Simulation summary

1. pristine (001) facet of m-HfO2, reacted Si2Cl6 (split into Cl4Si2 (on O) and 2 × Cl (on Hf)), adsorbed at an areal density of 0.95/nm²: r2SCAN on r2SCAN+rVV10 geometries (remark: the surface is metastable, as it has a lower form; other products may be lower) change in vacuum level on adsorption (after minus before) 0.88 eV
2. Si(100)-(2×1) slab with one OH at the same end of every dimer in a row and one H at the opposite end, reacted Ti(OMe)4 (turned into C4H13O5Ti (with OH from the slab, on Si)), adsorbed at an areal density of 0.85/nm²: r2SCAN on r2SCAN+rVV10 geometries (remark: the surface is metastable, as it has a lower form; other products may be lower) change in vacuum level on adsorption (after minus before) -0.30 eV